Q: What does DFT-HSE06 give for Rb<sub>2</sub>ZrAs<sub>2</sub> [Ibam, No. 72]?
A: The calculated direct gap E<sub>g</sub>^dir is 1.20 eV.

Task: estimate the r2SCAN+rVV10 result for GaAlSb<sub>2</sub> [P-4m2, No. 115].
Answer: V/N 28.8 A^3/atom

Q: What does DFT-r2SCAN give for a (211) slab of PbSn<sub>2</sub>O<sub>6</sub> [Pbcn, No. 60]?
A: The surface energy γ is 1.40 J/m2.

Q: What does DFT-r2SCAN give for PbCu<sub>2</sub>SiTe<sub>4</sub> [P3<sub>1</sub>21, No. 152]?
A: The net spin moment is 0.00 μB/atom.

Q: What does DFT-r2SCAN give for MgGa<sub>2</sub>HfN<sub>4</sub> [R-3m, No. 166]?
A: The electronic part of the relative permittivity (ε<sub>el</sub>) is 6.36, the lowest optical phonon frequency at Γ is 65 cm⁻¹, the ω<sub>max</sub>(Γ) with LO–TO splitting is 894 cm⁻¹ and the average frequency ω<sub>avg</sub> of the polar lattice vibrations is 284 cm⁻¹.

Q: What does DFT-HSE06 give for Mo<sub>3</sub>Te<sub>2</sub>Se<sub>4</sub> [C2/c, No. 15]?
A: The calculated direct gap E<sub>g</sub>^dir is 1.50 eV.

As measured, CaMoO3 (Pnma) has a density of 5.171 g/cm³ (perovskite type, X-ray cell volume).
Task: estimate the DFT-r2SCAN result for CaMoO<sub>3</sub> [Pnma, No. 62].
Answer: crystallographic density D<sub>x</sub> 5.16 g/cm^3, energy relative to the most stable decomposition products 35 meV per atom, cohesive energy E<sub>c</sub> 5.86 eV atom⁻¹ and D(E<sub>F</sub>) 0.25 per eV per atom

Q: What does r2SCAN, with independent particles give for ScRu<sub>2</sub>Al [Fm-3m, No. 225]?
A: The film extinction coefficient at 193 nm is 2.39, the film RI at 193 nm is 1.26 and the thickness giving an optical density (OD) of 3 at a wavelength of 193 nm is 46 nm.

Q: What does DFT-r2SCAN give for AuScO<sub>2</sub> [R-3m, No. 166] (temperature: 300)?
A: The c-axis κ<sub>lat</sub> at room temperature from first-principles Boltzmann transport (r²SCAN) is 21.85 W/(m K) and the κ<sub>lat</sub>/α<sub>linear</sub> (r2SCAN, 300 K) is 3.11 MW/m.

Task: estimate the r2SCAN+rVV10 result for Ba<sub>2</sub>HgPdO<sub>4</sub> [P4/mmm, No. 123].
Answer: crystallographic density D<sub>x</sub> 7.02 g/cm^3, cohesive energy E<sub>c</sub> 4.39 eV atom⁻¹ and D(E<sub>F</sub>) 0.258 per eV per atom

Q: What does strained cells' levels (r2SCAN, without spin-orbit coupling) give for Rb4HgGa12Sb6P4 [I-43m] (temperature: 900, bands: hse06, carriers: electrons, doping: 19)?
A: The deformation potential constant E<sub>1</sub> for electrons is 2.2 eV.

Q: What does r2SCAN+rVV10 give for Y<sub>3</sub>S<sub>4</sub> [I-43d, No. 220]?
A: The net spin moment is 0.00 μB/atom.